DFT results

r2SCAN with HSE06 band edges run on Bi3SbO7 (P-1), F on O's site, site 2i at 0.47 0.38 0.18, in the growth that favours it most finished: formation energy with the Fermi level at midgap = -0.05 eV
r2SCAN with HSE06 band edges run on spinel MgS4Y2, Mg interstitial (Mg_i), in the growth limit that most favours this defect (remark: further charges may be stable) finished: formation energy with the Fermi level at midgap = -0.96 eV
r2SCAN with HSE06 band edges run on BaSi6ON8 (Imm2), N on Si's site, site 8e at 0.2 0.34 0.97, in the growth that favours it most (remark: further charges may be stable) finished: formation energy with the Fermi level at midgap = 7.38 eV
r2SCAN+rVV10 with HSE06 band edges run on 3R-S2W (R3m), Ta-on-W substitution (Ta_W), in the growth limit that most favours this defect finished: formation energy with the Fermi level at midgap = -0.70 eV